We ran HSE06 hybrid DFT on Ir$_4$HgTl$_3$ in No. 123 (remark: doubtful) and found that its density of states within about 0.2 eV of the Fermi level is 0.297 states/eV per atom.

When Ge$_3$Sn$_2$S$_2$Te$_3$ in No. 160 is calculated with r2SCAN meta-GGA, the density is 5.560 g/cm³, the mean distance to the nearest neighbour is 2.787 Å, the lattice constant a is 4.136 Å, the lattice constant c is 54.57 Å and the mean distance from the Ge site to its 6 nearest neighbours is 2.943 Å.

When cadmium metasilicate in No. 14 (+2% uniaxial deformation along [010]) is calculated with HSE06 hybrid DFT (remark: doubtful), the hole mass (harmonic mean over directions) is 2.959 m_e.

We ran DFT (PBEsol) on FeInO$_4$ in No. 109 (with the lattice vectors of FeAlO$_4$) and found that its largest spin moment on one atom is 1.814 μB.

When NpP in P63/mmc is calculated with DFT (PBEsol), the formation energy is -0.50 eV per atom.

We ran PET-OMat-S (machine-learned potential) on La$_3$Co$_7$Pd$_2$ in No. 166 and found that its elastic constant C44 is 15.67 GPa, its Poisson's ratio (Hill average) is 0.397, its longitudinal speed of sound in a polycrystal is 3.835 km/s, its transverse speed of sound in a polycrystal is 1.584 km/s and its elastic Debye temperature is 210.1 K.

We ran PET-OMat-S (machine-learned potential) on InGa$_5$AsSb$_5$ in No. 156 (-1.2% uniaxial deformation along [0001]) and found that its energy relative to the unstrained cell is 1.118 meV/atom and its uniaxial stress, positive in tension is -1.013 GPa.

We ran DFT (PBEsol) on NaLaZr$_2$O$_6$ in No. 15 and found that its formation energy is -3.13 eV per atom.

We ran DFT (PBEsol) on Zn4C in Pm-3m and found that its formation energy is 0.62 eV per atom.

We ran DFT-LDA on SbTe in Fm-3m (on the lattice of AsTe) and found that its calculated band gap is 0.00 eV.

We ran HSE06 hybrid DFT on As$_2$O$_2$Te in No. 139 and found that its lowest optical phonon at the zone centre (negative if imaginary) is -258.4 cm⁻¹.

We ran r2SCAN meta-GGA on PdFe8Pt3 in P2/m and found that its lowest optical phonon at the zone centre (negative if imaginary) is 19.09 cm⁻¹.

We ran MACE-MPA-0 (machine-learned potential) on Sr$_2$NbO$_4$ in No. 139 and found that its volume is 15.0 Å³ per atom.

We ran optPBE-vdW on Au$_2$InBS$_4$ in No. 82 and found that its volume is 20.6 Å³ per atom.

When La$_6$BiSbO$_6$ in No. 8 is calculated with HSE06 hybrid DFT, the volume is 22.2 Å³ per atom.

We ran DSH on Ga$_2$SeS in No. 8 ([100] axis strained by -3%, remaining dimensions unchanged) (remark: doubtful: the step to a band edge, which was taken from another method's bands, may not hold here) and found that its calculated smallest direct gap is 2.881 eV.

We ran HSE06 hybrid DFT on B2 IrAl in Pm-3m (remark: doubtful) and found that its mean Fermi velocity is 6.403 10⁵ m/s.

When TiW$_2$CrN$_4$ in No. 156 (P3m1 atomic arrangement with 14% mixed pairs) is calculated with DFT (PBEsol), the density of states within about 0.4 eV of the Fermi level is 0.509 states/eV per atom and the energy relative to the P3m1 order with 9% unlike pairs is -39.81 meV/atom.

When CuVF$_6$ in No. 148 is calculated with r2SCAN meta-GGA, the density is 4.011 g/cm³, the mean distance to the nearest neighbour is 1.849 Å, the lattice constant a is 4.922 Å, the lattice constant c is 13.53 Å and the mean distance from the Cu site to its 6 nearest neighbours is 2.053 Å.

When BaCaRh$_4$In$_2$ in No. 10 (+3.6% (001) biaxial strain) is calculated with DFT-LDA, the density of states within about 0.2 eV of the Fermi level is 0.788 states/eV per atom.

When InAl$_3$P$_2$Sb$_2$ in No. 35 is calculated with DFT (PBEsol), the transverse speed of sound in a polycrystal is 2.814 km/s and the elastic Debye temperature is 316.4 K.

When NaGaSi in No. 129 is calculated with r2SCAN meta-GGA, the volume is 20.6 Å³ per atom.

We ran LDA (VWN) on UAuP$_2$ in No. 139 (remark: doubtful) and found that its largest spin moment on one atom is 0.000 μB.

We ran PBEsol+DMFT on FeIrSe$_3$ in No. 36 and found that its largest lasting moment of a d shell in the paramagnet is 0.170 μB, its largest instantaneous moment of a d shell is 1.574 μB and its mass enhancement of the quasiparticles is 1.164.

We ran MACE-MPA-0 (machine-learned potential) on hexagonal Sc3CuSnSe7 in P6_3, #173 and found that its volume is 22.8 Å³ per atom.

As measured, unstrained As (R-3m) has a highest zone-centre phonon of 257 cm⁻¹ (A1g mode, crystalline As, Raman spectroscopy). We ran DFT-LDA on gray arsenic in No. 166 (-1% uniaxial deformation along [1$\bar{1}$00]) (remark: without LO-TO splitting) and found that its highest zone-center phonon frequency is 238 cm⁻¹.

We ran SCAN on Hf$_2$ReMn$_3$ in No. 166 (remark: doubtful) and found that its net magnetic moment is 0.73 μB per atom.

When Ta$_2$MnIr$_2$NiZn$_2$ in No. 115 is calculated with PET-OMat-S (machine-learned potential), the lowest optical phonon at the zone centre (negative if imaginary) is 79.66 cm⁻¹.

When KMgCuO$_2$ in No. 13 is calculated with HLE16, the mean electron effective mass is 0.80 electron masses.

When Cu$_4$SiGeTe$_6$ in No. 8 (-0.8% (100) biaxial strain) is calculated with HSE06 hybrid DFT, the volume is 26.4 Å³ per atom.

When MoCr$_3$Al$_2$C$_2$ in No. 156 (+0.5% (10$\bar{1}$0) biaxial strain) is calculated with DFT (PBEsol), the density of states within about 0.2 eV of the Fermi level is 0.765 states/eV per atom, the energy relative to the unstrained cell is 0.796 meV/atom and the mean in-plane stress, positive in tension is 2.139 GPa.

When Zr$_4$PtIn$_2$Ga in No. 107 is calculated with GAM (remark: doubtful: it includes the strain energy of another functional's geometry), the formation energy is -0.46 eV per atom.